Calculated properties

hexagonal Zr2WN (P6_3/mmc) | MS-PBEl | calculated Eg 0.00 eV
Cd3Zn2STe4 (Imm2) | PBEsol0 | calculated Eg 2.07 eV
trigonal Be2PbZnTe4 (P3m1) | HISS+SOC | calculated Eg 0.59 eV
YNbN2 (P63/mmc), +1.5% biaxial strain in the (0001) plane | mBEEF | calculated Eg 0.39 eV
triclinic MgCdZnSe3 (P1) | DD-r²SCANH | calculated Eg 3.08 eV
tetragonal Ca2AuMg (P4/mmm) | HSE06 | calculated Eg 0.00 eV
vacancy-ordered double perovskite Cs2HfBr6 (Fm-3m), initially in the Fm-3m phase | HSE06 | calculated Eg 4.39 eV
monoclinic ordered Al0.5Ga0.5VO4 (Cm) | WC | calculated Eg 2.25 eV